Task: estimate the RPBE result for a defect pair of a substitutional B impurity and a substitutional Sb impurity in Ge (at the experimental lattice parameters, charge state 0, C_3v symmetry).
Answer: average B–Ge bond length (3 bonds of the defect B, 64-site supercell, single k-point) 2.127 Å